At the rev-vdW-DF2 level, CHCCHC adsorbed on Ru(10-15) (remark: this method missed its lab check) shows a formation energy with CH₄(g) and H₂(g) as reference states of 3.61 eV.
According to r²SCAN with HSE06 band edges, B on Ge's site in GeSi3 in P-4m2 (an ordered alloy) (remark: this method missed its lab check) has a maximum stable charge state, q_max of 0.00 e and a lowest thermodynamically stable charge state of -1 e.
According to LAK on r²SCAN geometries, an In atom (bonded to 6 O; 3.57 Å from the defect) at interstitial H (charge -1; as H on metal; nearest metals Ga at 1.7 Å, Ga at 1.8 Å, In at 2.7 Å, Zn at 3.0 Å and Ga at 3.3 Å) in amorphous In-Ga-Zn-O (In:Ga:Zn = 2:1:2) (remark: such values missed their lab check, which had only other elements; a learned potential made the glass; usually not the lowest form at this charge) has a ¹¹⁵In quadrupolar coupling constant C_Q of 171 MHz.
According to transition-state theory on optB88-vdW//r²SCAN+rVV10, the reaction HfCl4 → HfCl3* + Cl* at a full inhibitor layer of (dimethylamino)trimethylsilane (bound by SiMe3(NMe2) + H* → SiC3H9* + C2H7N; 3.4 per nm²), less one molecule per cell, on amorphous InGaZnO₄ with 6.9 OH per 100 Å² of surface (cell footprint 1.16 nm², gas pressure set to 10 Pa) (remark: not checked against measurements; from a constrained structure, not a true saddle; one patch of a glass that a learned potential made; the slab has a lower form; the top may be a constrained point on the way into the layer; with estimated vibrations) has an Arrhenius activation energy E_a with the adsorbed state as initial state, T = 250 °C of 0.23 eV, a decadic logarithm of the rate coefficient in s⁻¹ for reaction out of the adsorbed state at 250 °C of 9.9, a common logarithm of the rate coefficient for the reverse process (per second) at 250 °C of 0.0 and a log10(r_fwd / s⁻¹) per site at 250 °C, reverse reaction neglected of 2.7.